Calculated properties

Crystal, Symmetry, Theory, Result
HgGaSbSe, "R3m, no. 160", SG4, wavenumber of the lowest-lying optical phonon at the Brillouin zone centre (negative if imaginary) 26.65 cm⁻¹
Zr2PbP, "P63/mmc, no. 194", PET-OMat-S (machine-learned potential), wavenumber of the lowest-lying optical phonon at the Brillouin zone centre (negative if imaginary) 47.25 cm⁻¹
Ta2NbMo5, "I4/mmm, no. 139", DFT-HSE06, wavenumber of the lowest-lying optical phonon at the Brillouin zone centre (negative if imaginary) 123.2 cm⁻¹
Ba2PbRu3O9, "R-3m, no. 166", SevenNet-l3i5 (machine-learned potential), wavenumber of the lowest-lying optical phonon at the Brillouin zone centre (negative if imaginary) -125.6 cm⁻¹
MgMn2Pt9, P4/mmm, SevenNet-l3i5 (machine-learned potential), wavenumber of the lowest-lying optical phonon at the Brillouin zone centre (negative if imaginary) 61.10 cm⁻¹
Nb5Au3, "P4/mmm, no. 123", DFT-HSE06, wavenumber of the lowest-lying optical phonon at the Brillouin zone centre (negative if imaginary) 39.96 cm⁻¹
K2UO4, "Cmmm, no. 65", DFT-r2SCAN, "wavenumber of the lowest-lying optical phonon at the Brillouin zone centre (negative if imaginary) 67.69 cm⁻¹; mean high-frequency relative permittivity 2.784; n_avg (long-wavelength limit, mean over directions) 1.669"
Cs2MgSi, "Cmcm, no. 63", MACE-MPA-0 (machine-learned potential), wavenumber of the lowest-lying optical phonon at the Brillouin zone centre (negative if imaginary) 35.10 cm⁻¹